DFT results

Nb3Sn (110)/BeSe (110) interface by r2SCAN+rVV10 => shortest distance across 2.39 Å, interface dipole -0.520 eV
Pt (111)/AlInN2 (010) [wurtzite (10-10)] interface by r2SCAN+rVV10 => shortest distance across 2.10 Å, interface dipole 1.25 eV